First-principles data

Q: What does r2SCAN + T-matrix and Boltzmann transport give for Na on C's site in 4H-SiC (P63mc) (4H polytype, hexagonal (h) C site, charge +3, Na relaxed off the site, like an interstitial beside a vacancy, no free-carrier scattering, 1e20 defects/cm³, averaged over directions) (remark: this method missed its lab check on dopants that give free carriers; the defect's scattering is probably a little low)?
A: The κph at 300 K for a 20 nm phonon-boundary scattering length is 22.4 W/mK, the κph at 300 K for a 100 nm phonon-boundary scattering length is 43.5 W/mK and the κph at 300 K for a 1000 nm phonon-boundary scattering length is 68.6 W/mK.

Q: What does r2SCAN give for interstitial hydrogen in amorphous gallium zinc oxide (Ga:Zn = 2:1) (charge +1, as a hydroxyl whose O is bonded to Zn at 1.98 Å, Ga at 2.03 Å, with the next O 2.18 Å from H) (remark: a learned potential made the glass; this method's wavenumbers just missed their lab check)?
A: The harmonic O-H stretching frequency is 3710 1/cm, the O-H bond length is 0.968 Å and the Bader charge on H is 0.58 e.

Q: What does PBEsol (partly with r2SCAN force constants) + T-matrix and Boltzmann transport give for Al-site P (P_{Al}) in AlN (charge +2, no free-carrier scattering, averaged over directions) (remark: the same calculation in r2SCAN missed its lab check on dopants that give free carriers; the defect's scattering is probably a little low)?
A: The phonon thermal conductivity at 300 K and a defect density of 1 × 10¹⁷ cm⁻³ is 312 W/mK, the κ_lat(300 K) at a defect concentration of 1×10¹⁸ cm⁻³ is 311 W/mK, the 300 K lattice thermal conductivity at a defect density of 1E19 cm-3 is 300 W/mK, the κph (T = 300 K, N_def = 1 × 10²⁰ cm⁻³) is 235 W/mK and the phonon thermal conductivity at 300 K and a defect density of 1 × 10²¹ cm⁻³ is 121 W/mK.

Task: estimate the scalar-relativistic r2SCAN result for a pair of neutral H and Hf atoms in vacuum (lowest electronic state found, the interaction energy over the bare nuclei's repulsion) (remark: not checked against measurements).
Answer: screening function φ(0.3 Å) 0.141, screening function φ(0.35 Å) 0.113 and screening function φ(0.4 Å) 0.0912

Task: estimate the r2SCAN ΔSCF result for an O atom (neighbours Ga at 1.85 Å (which has 3 O), Zn at 1.94 Å (4 O), In at 2.12 Å (6 O); 2.89 Å from the defect) at an O vacancy (charge 0; the missing O was bonded to 1 In, 1 Ga and 1 Zn; nearest metals Ga at 1.6 Å, In at 1.8 Å, Zn at 1.9 Å, Zn at 3.1 Å and Zn at 3.1 Å) in low-density a-InGaZnO₄ model with ρ = 5.53 g·cm⁻³ (remark: not checked against measurements; a learned potential made the glass; includes a lasting rearrangement of the glass).
Answer: oxygen 1s core-level binding energy minus its mean value in the film without defects -0.38 eV

Q: What does RPBE//rev-vdW-DF2 give for the reaction Ru(cymene)(chd)* → Ru(cyclo[C(CH(CH3)2)CHCHC(CH2)CHCH])(chd)* + H* on Ru(0001) precovered with 10.1 H per nm² (1.59 nm² cell, chd: 1,3-cyclohexadiene, cymene: p-cymene) (remark: the search may have missed a lower arrangement of the layer; the reactant is unbound in this method, so this means little)?
A: The forward barrier Ea,fwd, referenced to the adsorbed reactant is 0.34 eV.

Q: What does r2SCAN with HSE06 band edges give for As on Sc's site in ScAl7N8 (Cm) (an ordered alloy)?
A: The zero-phonon energy for hole capture at a centre of charge 0 is 3.24 eV, the Franck–Condon relaxation energy on hole trapping by the 0 charge state is 1.22 eV, the mean phonon energy ħω for hole capture at q = 0 is 57 meV, the lower limit on the Huang–Rhys factor for hole capture by a center of charge 0 is 21.4, the classical activation barrier to radiationless hole capture at a centre of charge 0 is 0.84 eV and the PL band width W(300 K) for hole capture by the 0 state is 0.69 eV.

Q: What does ωB97M-V/C-PCM//B3LYP-D4 give for Si-N bond breaking by H2O, with assistance from H₃PO₄, in the water-solvated Si(NH₂)₃-NHSi(CH₃)₃ cluster model of SiCN (3 further explicit waters, etchant at 1 mol/L, associative path) (remark: this method missed its lab check; in ωB97M-V/SMD it lies below a neighboring minimum, so is no barrier from that side)?
A: The G(TS3, H transfer) − G(isolated reactants) at 25 °C is -40.2 kJ mol⁻¹.

Q: What does PBE0-D3(BJ) on r2SCAN+rVV10 geometries give for the reaction Si-N + H2O → Si-OH + H-N of one molecule with one Si-N bond in a-SiOCN containing 11 at.% H (Si₄₀O₄₀N₁₈C₁₀H₁₄ cell) (at one 1.72 Å bond picked as typical, with the attacked Si bonded to 2 O and 2 N, and the leaving N to 3 Si at angles of 122° and 127° to the bond) (remark: barely checked against measurements; the glass is a bond-switching model; probably about 0.2 eV too low, to judge by coupled cluster on molecules; the attacked bond doesn't fully break)?
A: The reaction barrier measured from the free molecule and the empty glass is 1.43 eV and the Ea (from the molecule's lowest state next to the bond) is 1.70 eV.

Task: estimate the HSE06-D3(BJ)//r2SCAN+rVV10 result for the reaction N-H* + N-SiH3* → (N)2SiH2* + H2 (later ligand exchange; following N-H* + SiH3(NiPr2) → N-SiH3* + HNiPr2; the grafted Si is bonded to one NH of the surface) on β-Si₃N₄(0001), surface coverage 6.0 NH₂ nm⁻² and 6.0 NH nm⁻² (1.50 nm² cell) (remark: r2SCAN+rVV10 missed its lab check on barriers).
Answer: reaction barrier 2.14 eV and Ea,rev (from adsorbed products) 2.14 eV

Task: estimate the rev-vdW-DF2 result for Rh in place of one Ru atom 1.3 Å below the Al-terminated RuAl(100) surface.
Answer: vertical offset of Rh above the highest atoms of the clean substrate -1.27 Å, Rh offset from the lattice site 0.01 Å, minimum Rh–Al interatomic distance 2.49 Å, minimum Rh–Ru interatomic distance 2.97 Å, Rh Bader charge -2.17 e and maximum host-atom displacement 0.03 Å

Task: estimate the rev-vdW-DF2 result for the splitting of adsorbed SiH₂N(C(CH₃)(NCH₃))(CH₃) into surface-bound SiH₂ and N,N'-dimethylacetamidinate fragments on the (111) face of iridium (Me-amd: N,N'-dimethylacetamidinate).
Answer: transition-state N–Si bond length for the bond being broken 2.66 Å, imaginary frequency of the transition state (magnitude, rigid slab) 81 1/cm, net Bader charge of the adsorbate at the transition state 0.38 e and ZPE(TS) − ZPE(reactant state) -0.06 eV

Task: estimate the RPBE result for P substituting for Ir at the Σ5 (310)[001] symmetric tilt grain boundary in CsCl-type IrAl (one solute atom per 0.85 nm²) (remark: not checked against measurements).
Answer: ΔW_sep per solute atom (Rice-Wang), solute at the most stable site of either fracture surface, negative for embrittlement -1.63 eV

Q: What does PBEsol give for substitutional Mn (Mn_{Al}) in Al (remark: this method missed its lab check)?
A: The trace of the relaxation volume tensor is -10.3 Å^3, the formation energy sensitivity to equibiaxial tensile strain in the (111) plane, ∂E_form/∂ε is 59 meV/% and the slope of defect formation energy vs. axial tensile strain, uniaxial stress in the [100] direction is 16 meV/%.

Q: What does r2SCAN+rVV10 give for the reaction N-H* + SiH3(NiPr2) → N-SiH3* + HNiPr2 (first ligand exchange) on α-cristobalite SiO₂(101) surface with 4.9 NH₂/nm² (1.63 nm² cell) (remark: the surface is metastable, as it has a lower form; charges from the smooth valence density)?
A: The net charge on the reacting H atom from Bader analysis of the transition state is 0.52 e and the net charge on the reacting Si atom from Bader analysis of the transition state is 2.69 e.

Task: estimate the r2SCAN with HSE06 band edges result for Zr-site P (P_{Zr}) in ZrO₂ (Pca2₁, no. 29) (with the pure elements as reservoirs) (remark: not checked against measurements).
Answer: formation energy for EF in the middle of the band gap 6.40 eV and thermodynamically stable charge state at EF = E_VBM + Eg/2 1 e

Q: What does r2SCAN+rVV10//rev-vdW-DF2 give for solid Zn(C14H24N)(Et) (C14H24N has SMILES Cc1c(C)c(C)[c-](CCCN(C)C)c1C) (molecular crystal, space group Pna21, 4 formula units per primitive cell) (remark: the same calculation in rev-vdW-DF2 missed its lab check on differences between like compounds; the molecule's bonding changes as it leaves the crystal)?
A: The E_sub (no ZPE or thermal corrections) is 124.0 kJ mol⁻¹ and the Δ_subH at 298 K (approximated by static Δ_subE − 2RT) is 119.0 kJ mol⁻¹.

Q: What does HSE06 at r2SCAN's lattice give for Au on Si's site next to interstitial O in diamond cubic Si (Fd-3m) (charge 0, Cs symmetry, local vibrational mode: the 2nd highest of 2, mostly of atoms other than the defect's O)?
A: The harmonic vibrational frequency (64-site supercell, single k-point) is 604 1/cm.

Q: What does HSE06 on r2SCAN+rVV10 geometries give for polar orthorhombic (Pca21) HfO2 with Te on 12.5% of the cation sites (stress-free, one quasi-random Hf28Te4O64 cell, lowest unconstrained path found for polarization reversal in 32 formula units)?
A: The calculated energy gap (at the transition state) is 4.32 eV.

Task: estimate the r2SCAN+rVV10 result for the polar Pca2₁ phase of HfO₂ with 3.12 cat.% Y and 3.12 cat.% Nb (stress-free, one quasi-random Hf30YNbO64 cell, single domain, axis 1 the long one and 3 along the polarization as counted from fluorite) (remark: not checked against measurements).
Answer: elastic stiffness constant C44 97 GPa, elastic stiffness constant C55 97 GPa and elastic stiffness constant C66 139 GPa

Q: What does HSE06 give for Zn_Sn defect in a free-standing 1T-SnSe₂ monolayer (remark: a lower bound, as the guest's own compounds aren't counted; not checked against measurements)?
A: The neutral-state formation energy at Sn-rich chemical potentials, with hexagonal close-packed zinc as the Zn source is 0.96 eV and the neutral-state formation energy at Se-rich chemical potentials, with hexagonal close-packed zinc as the Zn source is -0.26 eV.

Task: estimate the ωB97X-D3(BJ) result for the reactant complex of the gas-phase ligand exchange SiCl(CH3)3 + AlH3 → SiHCl(CH3)2 + AlH2(CH3) (singlet).
Answer: Si-C internuclear distance for the bond broken in going from reactants to products 1.85 Å, Mayer bond order (MBO) of the Si–C bond cleaved during the reaction 1.18, Al-H internuclear distance for the bond broken in going from reactants to products 1.60 Å, Mayer bond order (MBO) of the Al–H bond cleaved during the reaction 0.92, Si-H bond distance (bond that forms during the reaction) 3.40 Å and Mayer bond index of the Si-H bond that the reaction creates 0.00

Q: What does HSE06 give for near-interface V_O, a-Al₂O₃ on bixbyite In₂O₃(001) (7.3 Å into the bixbyite In2O3 from interface 1, at a site bonded to 4 In) (remark: one site in one model)?
A: The total spin moment in charge state +2 is 0.00 μ_B and the d_min(In–In) across the vacancy, q = +2 is 3.61 Å.

Task: estimate the ωB97M-V//ωB97X-D3(BJ) result for the gas-phase dissociation Co(allyl)(CO)⁺ → Co(CO)⁺ + allyl (remark: not checked against measurements; unsure, as CCSD(T) disagrees; spin-contaminated).
Answer: ΔE of dissociation at 0 K 2.49 eV

Task: estimate the r2SCAN+rVV10 result for polar orthorhombic (Pca21) ZrO2 with Si on 12.5% of the cation sites, with the dopants filling adjacent cation planes in turn, normal to the polar phase's a axis (stress-free, Zr28Si4O64 cell, single domain, axis 1 the long one and 3 along the polarization as counted from fluorite) (remark: not checked against measurements; functionals disagree widely).
Answer: d33 -3.2 pm/V and substrate-clamped piezoelectric response d33,f along c -4.21 pm/V

Task: estimate the one-shot HSE06 on r2SCAN+rVV10 orbitals and geometries result for a freestanding (001)-oriented antipolar Pbca Hf₀.₅Zr₀.₅O₂ thin film with a thickness of 6 cation layers (indexed on a 10.0 × 5.2 × 5.1 Å cell, Hf and Zr in alternate planes, bare) (remark: not checked against measurements).
Answer: surface energy σ (mean of both faces) 1.75 J/m², energy above the bulk monoclinic (P21/c) polymorph 532.1 meV per cation and parent-crystal ΔE vs. bulk monoclinic (P21/c) 55.1 meV per cation

Task: estimate the harmonic transition-state theory on RPBE//rev-vdW-DF2 result for the reaction AlCpI* → AlI* + (Cp)* on Al/Ni-terminated NiAl(110) (remark: the saddle has no imaginary mode on a rigid slab).
Answer: log10 k_fwd (s⁻¹) at 200 °C 1.6, log10 k_fwd (s⁻¹) at 300 °C 3.3, log10 k_fwd (s⁻¹) at 400 °C 4.5 and log10 kb (s⁻¹ per site, unit coverages) at 300 °C 8.0

Q: What does HSE06 ΔSCF give for an added N atom (bonded to 1 H at 1.01 Å, 1 Al at 1.82 Å, 1 Ga at 1.98 Å and 1 In at 2.21 Å; 0.7 Å into the amorphous InGaZnO4 from the interface) at an O vacancy with added NH (charge 0; 1.2 Å into the amorphous InGaZnO4 from the interface) in a stack of amorphous InGaZnO₄ with an amorphous Al₂O₃ overlayer (remark: atoms' shifts narrowly missed their lab check; one small model of the interface)?
A: The N 1s photoelectron binding energy Eb (from the a-InGaZnO₄ valence-band top, scale anchored to one experimental line) is 394.58 eV.

Task: estimate the LAK + a wind-force scattering model result for a single Al self-diffusion hop by the vacancy mechanism in Al₃Ir (P6₃/mmc, no. 194) (2.76 Å jump with fractional vector 0.33, 0.67, -0.16, from the 4f Al site to an equivalent one) (remark: the same calculation in r2SCAN missed its lab check; the lattice has imaginary phonons in one or more functionals; the scattering model may not suit this case; its sign is often wrong in transition metals).
Answer: electron-wind coefficient K = Z*_wind ρ for current along the jump (negative for a push along the electron flow) 184 μΩ cm

Task: estimate the CCSD(T)//PBE0-D3(BJ) result for the gas-phase reaction TiF4(NH3) → TiF4 + NH3 (remark: not checked against measurements).
Answer: bond dissociation energy at 298 K (as an enthalpy) 79.0 kJ mol⁻¹

Task: estimate the r2SCAN result for an In atom (neighbours O at 2.04, 2.09, 2.09 and 2.12 Å; nearest metal Zn at 3.02 Å; 2.4 Å from the defect) at an O vacancy (charge +2; the missing O was bonded to 2 In and 2 Zn; nearest metals Zn at 2.0 Å, Zn at 2.4 Å, In at 2.4 Å, In at 2.7 Å and Zn at 3.0 Å) in amorphous In-Ga-Zn oxide (In:Ga:Zn = 5:1:6) (remark: not checked against measurements; a learned potential made the glass; without the cell's charged background, about 0.2 eV higher per unit of positive charge; with the core hole its sign may differ).
Answer: initial-state In 1s binding energy relative to the average for indium in the defect-free film 0.60 eV and ΔEB(In 1s, initial state) with respect to the same site in the defect-free cell 0.78 eV

Q: What does r2SCAN give for an O atom (neighbours Ga at 1.87 Å (which has 4 O), Zn at 1.97 Å (4 O), Zn at 2.00 Å (4 O), Zn at 2.17 Å (4 O)) in amorphous Ga-Zn-O with Ga:Zn = 1:2 (defect-free, quenched sample 1) (remark: not checked against measurements; a learned potential made the glass)?
A: The initial-state O 1s binding energy relative to the average for oxygen in the defect-free film is 0.67 eV.